DFT results

Calculations on CaSiN2 (Cmce) with r2SCANh yield a magnetic moment of 0.00 μ_B/atom.
Calculations on Ca2FePdO6 (P2_1/c) with r²SCAN yield a magnetic moment of 0.00 μ_B/atom.
With r2SCAN+rVV10, we obtain for FeSbS (P2_1/c) a magnetic moment of 0.00 μ_B/atom.
With HSE, we obtain for Mg5VO6 (C2/m) a magnetic moment of 0.00 μ_B/atom.